Calculated properties

DD-PBE0 on HSE06 geometries run on wurtzite GaN (P63mc), Ga on N's site, charge +1, spin 3/2, about C3v symmetry, nucleus: Ga with 4 N at 1.96 to 1.97 Å, 3.27 Å from the atom with the most spin finished: quadrupole coupling eQVzz/h of ⁶⁹Ga = 0.94 MHz, net spin on the atom (in its Voronoi cell) = 0.004 electrons
DFT-HSE06 run on InGaZnO4 (No. 10), V_O-V_Ga pair, Ga and Zn ordered in rows, charge 0, spin 1/2, on the O site with 2 Ga and 2 Zn at a mean 1.99 Å, about C1 symmetry, nucleus: Ga with 5 O at 1.87 to 2.17 Å, 1.88 Å from the atom with the most spin (remark: the sign means little, as η is near 1) finished: quadrupole coupling eQVzz/h of ⁶⁹Ga = 6.66 MHz, field-gradient asymmetry η = 0.99